Calculated properties

an isolated Co adatom on strained Cu(100) (in-plane ε_xx = ε_yy = −1.5%) was studied in r2SCAN+rVV10, where its nearest-neighbour distance to Cu at the saddle point for the most facile hop equals 2.30 Å, its height above the topmost atom of the clean surface at the saddle point of the lowest-barrier hop equals 1.84 Å, its Bader charge at the saddle point for the most favorable hop equals 0.17 e and its magnitude of the adatom's Hirshfeld magnetic moment (spin only) at the easiest hop's transition state equals 2.18 μ_B.